DFT results

Within r2SCAN, averaged at 300 K, wurtzite aluminum nitride is found to have an average effective mass of holes of 1.02 m₀.